Calculated properties

TiS₅ [Cmcm]; PBEsol+DMFT; max. long-lived d moment (PM state): 0.000 Bohr magnetons; maximum instantaneous local moment of a d shell: 1.487 Bohr magnetons
VCrRuGa [F4̄3m]; PBEsol+DMFT; max. long-lived d moment (PM state): 1.861 Bohr magnetons; maximum instantaneous local moment of a d shell: 2.651 Bohr magnetons; quasiparticle mass renormalization: 3.050
AgCuF₃ (100) [Pnma], 8.3 Å slab; PBEsol+DMFT; max. long-lived d moment (PM state): 0.964 Bohr magnetons; maximum instantaneous local moment of a d shell: 0.984 Bohr magnetons
ZrCoNiSn [F-43m], Ir substituting for Co, 1 in 8; PBEsol+DMFT; max. long-lived d moment (PM state): 0.475 Bohr magnetons; maximum instantaneous local moment of a d shell: 1.445 Bohr magnetons